Computed values

orthorhombic In2GaP2Sb in Imm2; PET-OMat-S (machine-learned potential) (remark: without LO-TO splitting); highest phonon wavenumber at q = 0 (without LO–TO splitting): 329 cm^-1
hexagonal GdPrNi12P7 in P-6; PBE+U; length of lattice vector a: 9.068 angstrom; c-axis lattice parameter: 3.734 angstrom
cubic ZrO2; HSE06@PBE; computed energy gap: 5.3 eV; vs experimental value: band gap = 5.8 eV (cubic fluorite, indirect)
rhombohedral ZnGeAs2 in R3m; DFT-PBE; bulk modulus B0: 57 GPa